Simulation summary

compound & symmetry & system & theory & remark & result \\
\hline
α-cristobalite SiO$_2$(101) slab bearing 4.9 single silanols (≡Si-OH) per square nanometer of surface & - & band of the Si-O stretch of OH bonded to Si (mixed with the motion of the slab's own bonds; bend of OH bonded to Si; 5 modes per cell) at the reacting site before the step O-Hf(C5H5)(OH)2* + H2O → O-Hf(OH)3* + CpH (earlier: HfCp(NMe2)3 binds at O-H and loses NMe2 as HNMe2, then H2O replaces the grafted group's NMe2 with OH, releasing HNMe2 (twice)), 1.6 nm² surface cell & rev-vdW-DF2 & such values missed their lab check in r2SCAN+rVV10 & harmonic band position averaged over modes with intensities as weights 906 1/cm \\
4H-SiC & - & Mg–F defect pair ($\mathrm{Mg_{Si}}$–$\mathrm{F_{i}}$), 4H polytype, charge -1, C1 but nearly Cs symmetry, local vibrational mode: the 6th highest of 6 found about its light atoms, in a phonon gap & r²SCAN & its lab check passed, but had no case like this; the structure changed as it relaxed; further local modes may be missing & harmonic frequency 651 1/cm; harmonic wavenumber ν̃ of the ²⁶Mg-labelled defect (²⁶Mg replacing ²⁴Mg) 645 1/cm; harmonic frequency with ¹³C replacing one ¹²C atom 1.43 Å from the defect's F 645 1/cm \\
hexagonal La$_2$O$_3$ & - & Al–vacancy defect pair ($\mathrm{Al_{La}}$–$\mathrm{V_{O}}$), charge 0, at a 4-fold site of O, C1 but nearly Cs symmetry, local vibrational mode: the 2nd highest of 2 & RPBE at r2SCAN's lattice & its lab check passed, but had no case like this; may lie within the host's longitudinal optical band & harmonic frequency 548 1/cm \\
bare Cu(100) & - & band of the Mo-Cl stretch of Cl bonded to Mo (one mode per cell) at the reacting site after the step MoO2Cl2 → MoO2Cl* + Cl*, 1.0 nm² cell & r2SCAN+rVV10 & such values missed their lab check in r2SCAN+rVV10; the product may have lower forms & harmonic vibrational frequency 413 1/cm \\
zinc-blende InP & F-43m & Mg on In's site next to P on In's site, charge 0, C1 symmetry, local vibrational mode: the highest of 12 found about its light atoms & r²SCAN & further local modes may be missing & harmonic frequency 375 1/cm; harmonic frequency calculated in the 64-atom host supercell with one k-point 371 1/cm \\
bare monoclinic HfO2(-111) & - & band of the skeletal bend at N bonded to two C and Hf (mixed with the skeletal bend at Hf bonded to N and six O; the lower in wavenumber of 2 such; one mode per cell) at the reacting site after the step SiMe2(NMe2)2 → SiMe2(NMe2)* + NMe2*, 1.3 nm² cell & rev-vdW-DF2 & such values missed their lab check in r2SCAN+rVV10; the product may have lower forms; less sure, as it couples to atoms that were held & harmonic vibrational frequency 335 1/cm \\
cubic Y$_2$O$_3$ & - & Si–Si defect pair ($\mathrm{Si_{Y}}$–$\mathrm{Si_{Y}}$), charge +2, C1 symmetry, local vibrational mode: the highest of 8 & RPBE at r2SCAN's lattice & its lab check passed, but had no case like this & harmonic frequency 830 1/cm \\
(2×1)-O on W(110), 0.5 ML, threefold hollow adsorption & - & band of the rock of CH3 bonded to Si (mixed with the antisymmetric Si-C stretch of CH3 bonded to Si; the 3rd highest in wavenumber of 3 such; 3 modes per cell) at the reacting site after the step SiMe3(NMe2) → SiMe3* + NMe2*, 1.1 nm² surface cell & rev-vdW-DF2 & such values missed their lab check in r2SCAN+rVV10; the product may have lower forms & harmonic band position averaged over modes with intensities as weights 665 1/cm \\
clean Ru(0001) & - & band of the C-O stretch of CO bonded to W (the lower in wavenumber of 2 such; 2 modes per cell) at the reacting site before the step W(CO)5* → W(CO)4* + CO* (earlier: W(CO)6 dissociates at its bond to CO), 1.0 nm² surface cell & GGA-PBEsol & such values missed their lab check in r2SCAN+rVV10 & harmonic band position averaged over modes with intensities as weights 2019 1/cm \\
h-BN & P6$_3$/mmc, hexagonal & C–N defect pair ($\mathrm{C_{B}}$–$\mathrm{N_{B}}$), at the measured lattice, charge -1, C1 symmetry, local vibrational mode: the only one, mainly a stretch of N-C & RPBE & the structure may be metastable in r2SCAN; may lie within the host's longitudinal optical band & harmonic frequency 1552 1/cm \\
amorphous InGaZnO4 with 6.9 OH per nm² & - & band of the bend of OH bonded to Ga and In (the lower in wavenumber of 2 such; one mode per cell) at the reacting site before the step O-H* + Si(OEt)4 → O-Si(OEt)3* + EtOH, 1.2 nm² cell & r2SCAN+rVV10 & such values missed their lab check in r2SCAN+rVV10; one small patch, and a learned potential made the glass; less sure, as it couples to atoms that were held & harmonic vibrational frequency 392 1/cm; harmonic wavenumber with deuterium substituted for hydrogen 317 1/cm \\
C-type Sc$_2$O$_3$ & - & vacancy–H defect pair ($\mathrm{V_{O}}$–$\mathrm{H_{i}}$), charge -1, C1 symmetry, local vibrational mode: the 3rd highest of 3 & PBEsol at r2SCAN's lattice & - & harmonic frequency calculated in the 80-atom host supercell with one k-point 738 1/cm \\
Ir(111), with a quarter layer of O in fcc hollows (2×2) & - & band of the antisymmetric C-H stretch of CH2 bonded to C and Ir (one mode per cell) at the reacting site after the step Ru(EtCp)2 → C14H17Ru* + H* (Ru(EtCp)2 dissociates at a C-H bond of an ethyl's CH3), 1.0 nm² surface cell & rev-vdW-DF2 & such values missed their lab check in r2SCAN+rVV10; the product may have lower forms & harmonic vibrational frequency 2984 1/cm \\
wurtzite GaN & P6$_3$mc, hexagonal & B–vacancy defect pair ($\mathrm{B_{Ga}}$–$\mathrm{V_{Ga}}$), charge -2, C1 symmetry, local vibrational mode: the 3rd highest of 5 found about its light atoms, in a phonon gap & HSE06 at r2SCAN's lattice & its lab check passed, but had no case like this; the defect has a further local mode, which wasn't calculated & harmonic frequency 442 1/cm \\
β-Si$_3$N$_4$(0001) with NH$_2$ and NH coverages of 6.0 and 6.0 nm⁻² & - & band of the antisymmetric N-H stretch of weakly hydrogen-bonded NH2 bonded to Si (the lower in wavenumber of 2 such; 2 modes per cell) at the reacting site after the step N-H* + HfI4 → N-HfI3* + HI, 1.5 nm² surface cell & rev-vdW-DF2 & such values missed their lab check in r2SCAN+rVV10; the product may have lower forms & harmonic band position averaged over modes with intensities as weights 3460 1/cm \\
cubic GaAs & - & As–C defect pair ($\mathrm{As_{Ga}}$–$\mathrm{C_{As}}$), charge 0, C3v symmetry, local vibrational mode: the 2nd highest of 2 & PBEsol at r2SCAN's lattice & - & harmonic frequency calculated in the 64-atom host supercell with one k-point 450 1/cm \\
2H-WSe$_2$ & - & N substitutional on Se, 2H polytype, at the measured lattice, charge 0, C3v symmetry, local vibrational mode: the highest of 3 & r²SCAN & - & harmonic frequency 590 1/cm; ν̃_harm (¹⁴N → ¹⁵N at the defect's N) 571 1/cm \\
tungstenite (WS$_2$) & P6$_3$/mmc, hexagonal & C–C defect pair ($\mathrm{C_{S}}$–$\mathrm{C_{S}}$), 2H polytype, at the measured lattice, charge 0, D3h symmetry, local vibrational mode: the highest of 5, shared by the defect's C and C, 2-fold degenerate & GGA-PBEsol & - & harmonic frequency 712 1/cm \\
Si(100)-2×1 saturated with one NH$_2$ and one H per dimer (NH$_2$ groups aligned on one side of the row) & - & band of the bend of SiH bonded to three Si (mixed with the wag of NH2 bonded to Si; 2 modes per cell) at the reacting site after the step N-H* + SiMe3(NMe2) → N-SiMe3* + HNMe2, 1.2 nm² surface cell & rev-vdW-DF2 & the product may have lower forms & harmonic band position averaged over modes with intensities as weights 592 1/cm \\
zinc-blende SiGe & F-43m & P on Si's site next to interstitial F, an ordered alloy, charge 0, Cs symmetry, local vibrational mode: the highest of 7, mostly of atoms other than the defect's F and P & PBEsol at r2SCAN's lattice & - & harmonic frequency calculated in the 64-atom host supercell with one k-point 421 1/cm \\
clean Al(111) & - & band of the antisymmetric N-C stretch of CH3 bonded to N (mixed with the rock of CH3 bonded to N; the lower in wavenumber of 2 such; one mode per cell) at the reacting site after the step SiMe3* → SiMe2* + Me* (earlier: SiMe3(NMe2) dissociates at its bond to NMe2), 1.1 nm² surface cell & rev-vdW-DF2 & such values missed their lab check in r2SCAN+rVV10; the product may have lower forms & harmonic vibrational frequency 1011 1/cm \\
zircon-type HfSiO$_4$ & - & P–vacancy defect pair ($\mathrm{P_{Si}}$–$\mathrm{V_{Si}}$), charge -3, C1 symmetry, local vibrational mode: the only one & HSE06 at r2SCAN's lattice & its lab check passed, but had no case like this; the structure may be metastable in r2SCAN; may lie within the host's longitudinal optical band & harmonic frequency 1166 1/cm \\
hydroxylated α-Al2O3(0001), with 15.3 bridging OH per nm² & - & band of the O-H stretch of OH bonded to two Al (the lower in wavenumber of 2 such; one mode per cell) at the reacting site before the step O-H* + RuCp2 → O-Ru(C5H5)* + CpH, 1.4 nm² cell & rev-vdW-DF2 & such values missed their lab check in r2SCAN+rVV10 & harmonic vibrational frequency 3672 1/cm \\
zircon-type ZrSiO$_4$ & - & F–P defect pair ($\mathrm{F_{O}}$–$\mathrm{P_{Si}}$), charge 0, Cs symmetry, local vibrational mode: the only one, mostly of atoms other than the defect's P and F, in a phonon gap & PBEsol at r2SCAN's lattice & its lab check passed, but had no case like this & harmonic frequency 815 1/cm \\